Calculated properties

At the PBEsol+DMFT level, MnCo2InN (#123) (-1.6% [001] uniaxial strain) shows a computed band gap of 0.00 eV. According to HSE06, Cs2PdF3Br (#38) has a computed band gap of 3.45 eV.